Simulation summary

LiBaP(0001) slab in No. 194 by DFT-r2SCAN -> surface energy per unit area 0.70 J/m^2